{"compound": "Si(111) terminated with one F per outermost Si atom", "system": "etch step (*Si)3Si• + C2F6(g) → (*Si)3SiF + CF3(CF2)(g) (the dangling bond taking F from C2F6), 1.15 nm^2 surface supercell", "method": "RPBE//r²SCAN+rVV10", "remark": "r2SCAN+rVV10 missed its lab check on barriers; semilocal DFT tends to lower or remove radicals' barriers", "ΔE‡ relative to the adsorbed state [eV]": 0.81, "transition-state energy relative to the separated reactants [eV]": 0.99, "Ea,rev (from the adsorbed products) [eV]": 1.23, "highest overall barrier between any state and a later state, with the desorption step counted [eV]": 0.99}
{"compound": "methyl-functionalized amorphous SiO₂ (model of SiOCH) with 2.8 Si-CH₃/nm² and 1.4 OH/nm²", "system": "reaction acetone → C3H6O(CH3)* (in which the surface's Si-C bond parts, with what it took from the surface in brackets), simulation cell cross-section 1.45 nm²", "method": "HSE06-D3(BJ)//r²SCAN+rVV10", "remark": "r2SCAN+rVV10 missed its lab check on barriers; one patch of a glass that a learned potential made; the slab may have a lower form", "ΔE‡ (from the adsorbed state) [eV]": 3.17, "transition-state energy relative to the separated reactants [eV]": 2.31}